{"compound": "cubic tungstia", "method": "PET-OMAD-S (machine-learned potential)", "remark": "without LO-TO splitting", "ω_max(Γ) [cm-1]": 582}
{"compound": "GaAlN2", "space_group": "P3m1", "system": "+1% uniaxial strain along [0001]", "method": "PBEsol", "volume [Å3/atom]": 11.0}
{"compound": "gallium niobium nitride Ga3Nb3N8", "space_group": "Pm", "method": "PET-MAD-S 1.6 (machine-learned potential)", "Voigt–Reuss–Hill shear modulus [GPa]": 50.71, "E_VRH [GPa]": 133.3, "ν_VRH": 0.314, "polycrystalline longitudinal sound velocity [km s⁻¹]": 6.040, "transverse elastic wave velocity in the polycrystal [km s⁻¹]": 3.146, "θD from the mean sound velocity [K]": 436.0}
{"compound": "zirconium scandium indium carbide ZrScInC", "space_group": "P-6m2", "system": "-3% (10-10) biaxial strain, out-of-plane dimension fixed", "method": "PBEsol", "theoretical Eg [eV]": 0.00}
{"compound": "ordered Si0.5Ge0.5", "space_group": "P3m1", "method": "optB88-vdW", "formation energy [eV/atom]": 0.04}
{"compound": "α-plumbous fluoride", "method": "PBEsol", "static dielectric constant": 37.6, "measured": "PbF2 (cubic, Fm-3m): static permittivity = 29.3"}
{"compound": "indium gallium aluminum nitride InGa4AlN6", "space_group": "P3m1", "system": "uniaxial strain ∥ [0001]: -2%", "method": "MS2", "theoretical Eg [eV]": 1.26}
{"compound": "PbCd3Te4", "space_group": "R3m", "method": "PBEsol", "formation energy [eV/atom]": -0.29}
{"compound": "zinc-blende copper monochloride", "space_group": "F-43m", "system": "initial structure: zinc blende", "method": "GFN1-xTB (tight binding)", "compression modulus [GPa]": 60, "measured": "bulk modulus = 39.3 GPa (sphalerite)"}
{"compound": "cerium hafnium oxide Ce3HfO8", "space_group": "P4/mmm", "method": "SevenNet-l3i5 (machine-learned potential)", "volume [Å3/atom]": 12.9}
{"compound": "Si5Sn", "space_group": "R32", "method": "PET-MAD-S 1.6 (machine-learned potential)", "compression modulus [GPa]": 66}
{"compound": "YMn2Al3", "space_group": "P6/mmm", "method": "PBEsol", "magnetic moment per atom [μB per atom]": 0.84}
{"compound": "lanthanum yttriate", "space_group": "P3m1", "system": "uniaxial strain ∥ [0001]: +2%", "method": "PBEsol", "lattice parameter a [angstrom]": 3.761, "cell length c [angstrom]": 18.05, "theoretical density [g/cc]": 6.213, "nearest-neighbor distance averaged over all atoms [angstrom]": 2.334, "shortest Y nearest-neighbour distance [angstrom]": 2.234, "maximum distance from Y to its first-shell neighbors [angstrom]": 2.562}
{"compound": "calcium gadolinium selenide CaGd2Se4", "space_group": "Pnma", "method": "PBE+U", "lattice parameter a [angstrom]": 13.69, "length of lattice vector b [angstrom]": 4.108, "cell length c [angstrom]": 13.92}
{"compound": "ordered ZnS0.4Se0.6", "space_group": "I-4m2", "method": "Stillinger-Weber (force field)", "volume [Å3/atom]": 21.7}
{"compound": "Sc2InGaS6", "space_group": "P-6m2", "method": "mBJ", "theoretical lowest direct bandgap [eV]": 1.274}